Calculations on a (110) slab of Pb₂SnSe₂Te (No. 139) (12.2-Å-thick slab) with r2SCAN meta-GGA (remark: doubtful: it includes the strain energy of another functional's geometry) yield a surface energy of 0.21 J/m2.
With PET-MAD-S 1.6 (machine-learned potential), we obtain for the (110) surface of zinc-blende GaAs (F-43m) (14.3 Å film) a surface energy of 0.66 J/m2. In the lab, it shows a surface energy of 0.86 J/m² (zinc-blende, (110) face).
With EAM (force field), we obtain for a (010) slab of TaWMo₂ intermetallic (No. 35) (11.4-Å-thick slab) a surface energy of 2.22 J/m2.
With PET-OMat-S (machine-learned potential), we obtain for a (110) slab of HfTi₂ intermetallic (No. 12) (11.5-Å-thick slab) a surface energy of 1.82 J/m2.
With SevenNet-0 (machine-learned potential), we obtain for a (010) slab of MgZn₃O₄ (magnesium zinc oxide) (No. 8) (6.5-Å-thick slab) a surface energy of 1.00 J/m2.
With DFT (PBE), we obtain for a (112̄0) slab of InGaN₂ (indium gallium nitride) (No. 156) (10.1-Å-thick slab) (remark: doubtful: it includes the strain energy of another functional's geometry) a surface energy of 1.19 J/m2.
Calculations on a (001) slab of Na₂FeCdAs₂ (sodium iron cadmium arsenide) (No. 115) (14.4-Å-thick slab) with SevenNet-0 (machine-learned potential) yield a surface energy of 0.15 J/m2.
Calculations on a (112̄0) slab of alpha-GeTe (No. 160) (12.7-Å-thick slab) with DFT (PBEsol) (remark: doubtful: it includes the strain energy of another functional's geometry) yield a surface energy of 0.38 J/m2.
With EAM (force field), we obtain for a (001) slab of FeNi₂ intermetallic (No. 10) (18.1-Å-thick slab) a surface energy of 1.72 J/m2.
Calculations on the (001) surface of MnSe2 (Pa-3) (11.6 Å film) with r2SCAN meta-GGA (remark: not the ground state; doubtful: it includes the strain energy of another functional's geometry) yield a surface energy of -0.07 J/m2.
With r2SCAN+rVV10, we obtain for a (001) slab of TiGe₂O₆ (No. 5) (5.9-Å-thick slab) (remark: doubtful: it includes the strain energy of another functional's geometry) a surface energy of 1.76 J/m2.
With PET-OMat-S (machine-learned potential), we obtain for a (100) slab of ZrNiSi₂ (zirconium nickel silicide) (No. 31) (7.7-Å-thick slab) a surface energy of 1.38 J/m2.
Calculations on a (100) slab of TaAs₂ (tantalum arsenide) (No. 12) (8.1-Å-thick slab) with DFT (PBEsol) yield a surface energy of 1.70 J/m2.
With MACE-MPA-0 (machine-learned potential), we obtain for a (110) slab of zinc-blende InAs (No. 216) (17.2-Å-thick slab) a surface energy of 0.47 J/m2. In the lab, the (110) surface of InAs (F-43m) shows a surface energy of 0.43 J/m² (single crystal, (110) face, indentation).
With vdW-DF-cx, we obtain for the (0001) surface of ilmenite CdSnO3 (R-3) (10.0 Å film) (remark: doubtful: it includes the strain energy of another functional's geometry) a surface energy of 0.92 J/m2.
With PET-MAD-S 1.6 (machine-learned potential), we obtain for a (110) slab of cubic CdF₂ (21.0-Å-thick slab) a surface energy of 0.73 J/m2.
With r2SCAN meta-GGA, we obtain for the (100) surface of Ca2CuO2Cl2 (I4/mmm) (3.8 Å film) (remark: doubtful: it includes the strain energy of another functional's geometry) a surface energy of 0.68 J/m2.
With PET-OMAD-S (machine-learned potential), we obtain for the (11-20) surface of HfTiSi2 (R-3m) (7.6 Å film) a surface energy of 2.10 J/m2.
Calculations on the (100) surface of Sc2InN3 (P21/m) (16.6 Å film) with DFT (PBE) (remark: doubtful: it includes the strain energy of another functional's geometry) yield a surface energy of 2.36 J/m2.
Calculations on the (100) surface of SrCuNiAs2 (I-4m2) (4.1 Å film) with DFT (PBE) (remark: doubtful: it includes the strain energy of another functional's geometry) yield a surface energy of 0.70 J/m2.
Calculations on a (110) slab of MgV₂O₆ (magnesium vanadium oxide) (No. 12) (9.6-Å-thick slab) with DFT-LDA yield a surface energy of 0.86 J/m2.
With PET-OMat-S (machine-learned potential), we obtain for a (110) slab of B1 LiH (9.9-Å-thick slab) a surface energy of 0.73 J/m2.
With WC, we obtain for a (100) slab of InAl₂Sb₃ (indium aluminum antimonide) (No. 119) (11.1-Å-thick slab) (remark: doubtful: it includes the strain energy of another functional's geometry) a surface energy of 0.55 J/m2.
Calculations on a (010) slab of orthorhombic PdSi (3.5-Å-thick slab) with DFT (PBEsol) yield a surface energy of 1.56 J/m2.